| Formula | Symmetry | System | Theory | Remark | Result |
|---|---|---|---|---|---|
| gaseous Ni(CO)3(CNMe)⁻ | - | doublet, in loosely held pieces, anion of: tricarbonyl(methyl isocyanide)nickel | ωB97X-D3(BJ) | - | ZPE 1.876 eV |
| hydroxylated monoclinic HfO₂ (001) facet with 7.6 μ-OH groups per nm² | - | C atom (in C11H24HfN3; bonded to H, 2 C and Hf; one of 5 alike) of reacted HfCp(NMe2)3 (turned into C11H24HfN3 (with H from the slab, on Hf and O)), surface concentration Γ = 0.95 nm⁻² | HSE06 ΔSCF on r2SCAN+rVV10 geometries | its lab check passed, but had no case like this; other products may be lower | binding energy Eb of the carbon 1s level with respect to the vacuum level of the surface without adsorbates (calibrated to one measured line) 290.17 eV |
| amorphous oxide of In and Zn in the atomic ratio 1:3 | - | O atom (bonded to 1 In and 3 Zn; 3.28 Å from the defect) (the lower in coupling of 2 such) at an O vacancy with one H 3.7 Å away (charge -1; as H on metal; the missing O was bonded to 4 Zn; the metals nearest to the vacant site are Zn at 1.3 Å, Zn at 1.7 Å, Zn at 1.7 Å, Zn at 2.8 Å and In at 3.3 Å) | HSE06 on r2SCAN geometries | such values missed their lab check; a learned potential made the glass; it may ionize in a larger cell; metals trap two of the electrons, and in HSE06 such forms are almost never as stable as charge +1; includes a lasting rearrangement of the glass | NQCC C_Q for ¹⁷O -3.12 MHz |
| SiH₃Cl* → SiH₂Cl* + H*, Ni/Si-terminated NiSi(111), 1.9 Me-amd nm⁻² precoverage | - | 1.54 nm² cell, Me-amd: N,N'-dimethylacetamidinate | rev-vdW-DF2 | not checked against measurements; an adsorbed state may be short-lived; the layer rearranges into a higher form than its reference, and a lower one may exist; the search may have missed a lower arrangement of the layer | reaction energy relative to isolated adsorbed species, without coadsorbate interactions -1.07 eV |
| zircon-type ZrSiO₄ | - | complex formed by P substituting for Si and N substituting for O (PSi–NO), defect charge of -2 | DFT-r2SCAN | - | mean Bader charge per atom for 3 O atoms lying 3.3 Å from the defect center -1.47 e; Bader charge of one Zr atom 3.4 Å from the defect center 2.71 e; Bader charge of one O atom 3.5 Å from the defect center -1.50 e; Bader charge of one O atom 3.8 Å from the defect center -1.49 e; Bader charge of one Zr atom 4.2 Å from the defect center 2.67 e; Bader charge of one O atom 4.4 Å from the defect center -1.51 e |
| SiI2 adsorbed on Si-terminated Mo3Si(110) precovered with 5.9 O per nm² | - | 1.35 nm² cell | RPBE//rev-vdW-DF2 | the same calculation in rev-vdW-DF2 missed its lab check on clean surfaces; the layer rearranges into a higher form than its reference, and a lower one may exist; an adsorbed state may be short-lived | energy of adsorption (negative = exothermic) -1.31 eV; E_ads − E_ads(clean surface), positive if weaker 0.50 eV |
| bare amorphous InGaZnO₄ | - | recoil ejection of Ga from the surface, T = 0 K, cell area A = 1.16 nm², E_recoil = 14.85 eV, outward and ⊥ surface, Ga bound to 4 substrate O atoms, height −1.28 Å relative to the topmost atom, single trajectory | r2SCAN molecular dynamics | a learned potential made the glass | local moment μ_Ga (within atomic spheres, t = 8.45 fs) 0.00 μB; local moment μ_Ga (within atomic spheres, t = 17.68 fs) 0.00 μB; local moment μ_Ga (within atomic spheres, t = 26.18 fs) 0.14 μB; local moment μ_Ga (within atomic spheres, t = 37.6 fs) 0.22 μB; local moment μ_Ga (within atomic spheres, t = 50.47 fs) 0.06 μB; local moment μ_Ga (within atomic spheres, t = 62.11 fs) 0.00 μB |
| aqueous [Mn(C2H6O7P2)(H2O)4]⁺ | - | octahedral, quintet, ligand bound by 2 phosphoryl O, protonated at alcohol O and phosphoryl O ×2; ligand, in any protonation state: 1-hydroxyethane-1,1-diphosphonate | B3LYP-D4/C-PCM with 12 explicit outer waters | - | average Mn–O(phosphoryl) bond length 1.885 Å; average Mn–O distance to the coordinated water molecules 2.122 Å; number of hydrogen bonds accepted from the solute by outer-shell water molecules 9; number of hydrogen bonds accepted from outer-sphere water molecules 6 |
| restructured amorphous SiO₂ surface bearing OH groups following uptake of 1.4 HF per nm² | - | in-plane supercell area: 1.45 nm2 | rev-vdW-DF2//r2SCAN+rVV10 | a rebuilt layer, which a real surface needn't reach; one patch of a glass that a learned potential made | change in the vacuum level from the unmodified surface, with potentials aligned deep in the slab 0.74 eV |
| reaction TiCp2* → Ti(Cp)* + (Cp)* on Si-terminated TiSi(210) (axes b < c < a) | - | - | harmonic transition-state theory on RPBE//rev-vdW-DF2 | DFT didn't follow the whole path | log10(k_rev/s⁻¹) at 300 °C, per site at unit coverages 3.7 |
| wurtzite aluminium nitride | - | complex formed by Ga substituting for Al and C substituting for N (GaAl–CN), defect charge -1, point group C3v | PBEsol at r2SCAN's lattice | - | mean separation of the defect's carbon atom from 3 neighbouring aluminum atoms 1.891 Å |
| c-elemental silicon | - | complex formed by Sn at a substitutional site and Ga at a substitutional site (SnSi–GaSi), spin magnetic moments of 0 and 1 μB in charge states +1 and 0, respectively | HISS | one charge would lose its carrier to a band; such barriers missed their lab check, and real ones can be far lower | classical hole capture barrier at charge 0 from the configuration coordinate diagram 0.08 eV; Marcus activation energy for hole capture by the defect in charge state 0 0.08 eV |
| reaction Ru(CH2CHCHCH2)(PhEt)* + O* → Ru(CH2CHCCH2)(PhEt)* + OH* on Ru(10-15) precovered with 5.9 O per nm² | - | 1.69 nm² cell, PhEt: ethylbenzene | harmonic transition-state theory on optB88-vdW//rev-vdW-DF2 | the same calculation in rev-vdW-DF2 missed its lab check on clean surfaces' barriers; the layer rearranges into a higher form than its reference, and a lower one may exist; the search may have missed a lower arrangement of the layer; may be too fast, as any rise to the separated fragments isn't counted | base-10 logarithm of the per-site forward rate constant in s⁻¹ at 200 °C and unit coverages -5.1; base-10 logarithm of the per-site forward rate constant in s⁻¹ at 300 °C and unit coverages -1.9; base-10 logarithm of the per-site forward rate constant in s⁻¹ at 400 °C and unit coverages 0.3 |
| OH⁻ attack on a GeH(SiH₃)F-SiH₃ cluster representing SiGe with Ge–Si bond rupture in aqueous medium | - | 3 additional explicit H₂O, etchant at 1 mol L⁻¹, associative reaction path | ωB97M-V/SMD//B3LYP-D4 | this method missed its lab check; ωB97M-V's barriers for Ge and SiGe are far above those from measured etch rates | largest free energy barrier at 25 °C measured from the reactants or any preceding minimum 110.9 kJ mol⁻¹; base-10 logarithm of the per-bond Eyring rate in s⁻¹ at 25 °C and an etchant concentration of 1 mol L⁻¹ -6.6; log10 of the dilute-limit bimolecular TST rate constant per bond in M⁻¹ s⁻¹ at 25 °C -4.7 |
| monoclinic ZrO2 | P21/c | Cl on O's site next to Sc on Zr's site, in its lowest form at each charge | DFT-HSE06 | not checked against measurements | lowest eigenvalue of the elastic dipole tensor in charge state 0 (positive for lattice expansion) -0.6 eV; intermediate principal elastic dipole component, charge 0 (sign convention: positive = expansive) 9.6 eV; highest principal component of the elastic dipole tensor, P_max (charge state 0, positive for expansion of the host) 20.1 eV |
| Al(CH₃)₂Cl(ads) → Al(CH₃)₂(ads) + Cl(ads) on Al-terminated Al₃Ta(110) at an Cl precoverage of 8.6 nm⁻² | - | periodic surface cell of 1.4 square nanometres | harmonic transition-state theory on r2SCAN+rVV10//rev-vdW-DF2 | the same calculation in rev-vdW-DF2 missed its lab check on clean surfaces' barriers; the surface itself rearranges; an adsorbed state may be short-lived; the layer has a lower arrangement that the search missed; the layer rearranges into a higher form than its reference, and a lower one may exist; may include a further rebuilding of the surface; may be too fast, as any rise to the separated fragments isn't counted; the reactant is unbound in this method, so this means little | 200 °C forward rate constant, log10(k/s⁻¹) 0.7; 300 °C forward rate constant, log10(k/s⁻¹) 3.1; 400 °C forward rate constant, log10(k/s⁻¹) 4.8 |